{"compound": "InGaS2", "space_group": "P21/m", "method": "HSE06", "computed smallest direct gap [eV]": 2.006}
{"compound": "NaAgTe2O7", "space_group": "Imma", "method": "HSE06", "remark": "doubtful", "computed band gap [eV]": 0.85}
{"compound": "V4WRu", "space_group": "#123", "system": "(101) slab, film thickness 11.3 Å", "method": "r2SCAN+SOC", "work function [eV]": 3.87}
{"compound": "BaSrSi", "space_group": "#216", "system": "Va_{Ba}^0, periodic cell with 24 atoms", "method": "WC", "remark": "doubtful: the moment doesn't fit the electron count, so bands are partly filled on this k-mesh", "net spin moment of the cell [μB]": 0.639, "largest spin moment on one atom [μB]": 0.019}
{"compound": "Ba2AuO4", "space_group": "#139", "method": "LDA", "remark": "doubtful: it includes the strain energy of another functional's geometry", "energy of formation [eV per atom]": -1.88}
{"compound": "Nb2Fe3Si", "space_group": "#194", "method": "PBEsol", "remark": "doubtful", "lattice constant a [Å]": 4.776, "lattice constant c [Å]": 7.758}
{"compound": "K2TiRuO6", "space_group": "#225", "system": "Va_{O}^0, vs. pure elements, 40 atoms/cell", "method": "MACE-MPA-0 (machine-learned potential)", "defect formation energy [eV]": 1.59}
{"compound": "Sc6RuGe2", "space_group": "#189", "method": "HSE06", "remark": "doubtful: it includes the strain energy of another functional's geometry", "energy of formation [eV per atom]": -0.73}
{"compound": "Sc6Se5S", "space_group": "#12", "system": "(010) slab, film thickness 5.7 Å", "method": "r2SCAN", "surface energy [J/m²]": 0.89}
{"compound": "pyrite-type SiN2", "system": "(001) slab, film thickness 11.1 Å", "method": "TASK", "share of 589 nm light that the free film absorbs [%]": 0.000, "share of 193 nm light that the free film absorbs [%]": 2.813}
{"compound": "LaGaSe2", "space_group": "#6", "system": "Te_{Se} (next to 1 Ga), Te doping level: 12.5%", "method": "M08-HX", "remark": "doubtful: differences from other cells or methods may come from unequal k-meshes, smearings or other settings", "computed widest gap near the Fermi level [eV]": 3.004, "computed gap between filled and empty levels [eV]": 3.004}
{"compound": "Sr3Ni4Ge4", "space_group": "I-43m", "system": "neutral Ge-on-Ni antisite, 33-atom cell, from the pure elements", "method": "r2SCAN+rVV10", "defect formation energy [eV]": 0.84}
{"compound": "BaAgBi", "space_group": "P4/nmm", "system": "(100) surface, 5.0 Å film", "method": "r2SCAN+D3(BJ)-ATM", "computed smallest direct gap [eV]": 0.174}
{"compound": "CeCuAl", "space_group": "#189", "method": "r2SCAN", "remark": "doubtful", "volume [Å³ per atom]": 20.2}
{"compound": "HfSn2SiO8", "space_group": "#71", "system": "(001) slab, film thickness 10.0 Å", "method": "r2SCAN", "computed band gap [eV]": 2.00}
{"compound": "Na5NpO6", "space_group": "C2/m", "system": "N substituting for O (site 1 of 2), 1 in 18", "method": "HSE06", "remark": "doubtful", "computed widest gap near the Fermi level [eV]": 1.613}